DFT results

V2MoSn [Ama2, #40], +1.5% biaxial strain in the (010) plane, other dimensions held by r2SCAN -> mean distance to the nearest neighbour 2.568 Å, shortest distance from Sn to its first shell of neighbours 2.777 Å, longest distance from Sn to its first shell of neighbours 2.862 Å
anti-ThCr2Si2-type Gd2BiO2, +4.5% shear strain between [100] and [001] by PBEsol -> mean distance to the nearest neighbour 2.482 Å, shortest distance from Bi to its first shell of neighbours 3.457 Å, longest distance from Bi to its first shell of neighbours 3.966 Å